With r²SCAN+rVV10, we obtain for ZnGa3ON3(010) surface (space group P1) a semilocal EA of 4.07 eV and a depth of the valence band maximum below the vacuum level in semilocal DFT of 5.74 eV. With r²SCAN+rVV10, we obtain for the (11-20) surface of Ag3InF6 (space group R-3) a semilocal EA of 5.58 eV and a depth of the valence band maximum below the vacuum level in semilocal DFT of 6.83 eV. With DFT (r2SCAN), we obtain for the (21-1) surface of ThHf2O6 (space group P21/c) a semilocal EA of 2.47 eV and a depth of the valence band maximum below the vacuum level in semilocal DFT of 7.14 eV. With r²SCAN+rVV10, we obtain for Cs4Na3CaSbTe3(20-1) surface (space group P21/m) a semilocal EA of 0.79 eV and a depth of the valence band maximum below the vacuum level in semilocal DFT of 2.96 eV. With r²SCAN+rVV10, we obtain for Rb4Y2CdHfO8(11-24) surface (space group P312) (remark: about 0.5 eV less on a face of like energy; a learned potential puts a cut that couldn't be used 0.16 J/m² lower) a semilocal EA of 0.98 eV and a depth of the valence band maximum below the vacuum level in semilocal DFT of 4.73 eV. With r²SCAN+rVV10, we obtain for langasite-type Ba3Zn3(TeO6)(PO4)2(10-10) surface a semilocal EA of 1.93 eV and a depth of the valence band maximum below the vacuum level in semilocal DFT of 5.66 eV. Calculations on Sr2(CN2)F2(0001) surface (space group P63/mmc) with r²SCAN+rVV10 yield a semilocal EA of 1.28 eV and a depth of the valence band maximum below the vacuum level in semilocal DFT of 5.30 eV. Calculations on Cd3Te2Se(010) surface (space group Cc) with r²SCAN+rVV10 yield a semilocal EA of 4.59 eV and a depth of the valence band maximum below the vacuum level in semilocal DFT of 5.64 eV. Calculations on SrBON(11-20) surface (space group R3c) with DFT (r2SCAN) (remark: a learned potential puts a cut that couldn't be used 0.16 J/m² lower) yield a semilocal EA of -1.60 eV and a depth of the valence band maximum below the vacuum level in semilocal DFT of 2.33 eV. With r²SCAN+rVV10, we obtain for A-type Dy2O3(0001) surface (remark: about 0.6 eV less on a face of like energy; 4f levels left out) a semilocal EA of 1.85 eV and a depth of the valence band maximum below the vacuum level in semilocal DFT of 6.53 eV. With r²SCAN+rVV10, we obtain for CaBi4O9(010) surface (space group P2/c) (remark: edges about 1.7 eV higher on a face of like energy) a semilocal EA of 6.03 eV and a depth of the valence band maximum below the vacuum level in semilocal DFT of 7.43 eV. With r²SCAN+rVV10, we obtain for NaPrTe2(100) surface (space group Fd-3m) (remark: 4f levels left out) a semilocal EA of 3.72 eV and a depth of the valence band maximum below the vacuum level in semilocal DFT of 5.00 eV. With r²SCAN+rVV10, we obtain for BiMgSbO6(03-32) surface (space group P321) (remark: a learned potential puts a cut that couldn't be used 0.15 J/m² lower) a semilocal EA of 6.59 eV and a depth of the valence band maximum below the vacuum level in semilocal DFT of 7.44 eV. With r²SCAN+rVV10, we obtain for HgGaS2Cl(010) surface (space group Pca21) a semilocal EA of 5.59 eV and a depth of the valence band maximum below the vacuum level in semilocal DFT of 7.72 eV. With r²SCAN+rVV10, we obtain for CuNbO3(110) surface (space group C2/m) a semilocal EA of 5.09 eV and a depth of the valence band maximum below the vacuum level in semilocal DFT of 6.36 eV. Calculations on the (100) surface of Ga3Al2O6(AsO4) (space group C2/m) with r²SCAN+rVV10 (remark: about 0.8 eV more on a face of like energy) yield a semilocal EA of 3.68 eV and a depth of the valence band maximum below the vacuum level in semilocal DFT of 7.42 eV. Calculations on ordered Hg0.75Zn0.25S(100) surface (space group P-43m) with r²SCAN+rVV10 yield a semilocal EA of 5.24 eV and a depth of the valence band maximum below the vacuum level in semilocal DFT of 5.64 eV. Calculations on the (101) surface of CuCrO4 (space group P21/c) with r²SCAN+rVV10 (remark: about 0.4 eV more on a face of like energy) yield a semilocal EA of 6.26 eV and a depth of the valence band maximum below the vacuum level in semilocal DFT of 7.08 eV. Calculations on the (0001) surface of CF (space group P63mc) with r²SCAN+rVV10 yield a semilocal EA of 4.62 eV and a depth of the valence band maximum below the vacuum level in semilocal DFT of 7.95 eV. With r²SCAN+rVV10, we obtain for ordered K0.5Li0.5DyMo2O8(001) surface (space group C2/c) (remark: 4f levels left out) a semilocal EA of 3.00 eV and a depth of the valence band maximum below the vacuum level in semilocal DFT of 6.54 eV. With r²SCAN+rVV10, we obtain for AlTi4Ge2AsO16(001) surface (space group Pmma) a semilocal EA of 5.96 eV and a depth of the valence band maximum below the vacuum level in semilocal DFT of 7.67 eV. Calculations on NaCaSb(10-11) surface (space group P-62m) with r²SCAN+rVV10 (remark: about 0.9 eV more on a face of like energy) yield a semilocal EA of 1.53 eV and a depth of the valence band maximum below the vacuum level in semilocal DFT of 2.84 eV. With r²SCAN+rVV10, we obtain for the (001) surface of Ag2Ga2SeS3 (space group C2) (remark: from the mean of two faces 0.4 eV apart) a semilocal EA of 4.47 eV and a depth of the valence band maximum below the vacuum level in semilocal DFT of 5.86 eV. Calculations on In4Al2S9(001) surface (space group P21) with r²SCAN+rVV10 yield a semilocal EA of 4.76 eV and a depth of the valence band maximum below the vacuum level in semilocal DFT of 6.97 eV. Calculations on Li2In5As3Te4(001) surface (space group I-4m2) with r²SCAN+rVV10 yield a semilocal EA of 3.52 eV and a depth of the valence band maximum below the vacuum level in semilocal DFT of 4.34 eV. With r²SCAN+rVV10, we obtain for SmBr3(010) surface (space group Cmcm) (remark: 4f levels left out) a semilocal EA of 4.03 eV and a depth of the valence band maximum below the vacuum level in semilocal DFT of 7.06 eV. Calculations on ordered Mg0.25Cd0.75Te(100) surface (space group Amm2) with r²SCAN+rVV10 yield a semilocal EA of 4.12 eV and a depth of the valence band maximum below the vacuum level in semilocal DFT of 5.65 eV. Calculations on RbLiO(001) surface (space group I41/acd) with DFT (r2SCAN) yield a semilocal EA of -1.35 eV and a depth of the valence band maximum below the vacuum level in semilocal DFT of 1.56 eV. Calculations on ordered Mg0.5Zn0.5As(100) surface (space group P21/c) with r²SCAN+rVV10 (remark: about 0.4 eV more on a face of like energy) yield a semilocal EA of 3.40 eV and a depth of the valence band maximum below the vacuum level in semilocal DFT of 4.40 eV. Calculations on NpB6O12(001) surface (space group C2/c) with r²SCAN+rVV10 yield a semilocal EA of 5.87 eV and a depth of the valence band maximum below the vacuum level in semilocal DFT of 6.90 eV. Calculations on NaTlF4(101) surface (space group P4/mmm) with r²SCAN+rVV10 yield a semilocal EA of 6.49 eV and a depth of the valence band maximum below the vacuum level in semilocal DFT of 9.18 eV. Calculations on the (001) surface of DyTiO3Cl (space group C2/m) with r²SCAN+rVV10 (remark: 4f levels left out) yield a semilocal EA of 4.08 eV and a depth of the valence band maximum below the vacuum level in semilocal DFT of 7.82 eV.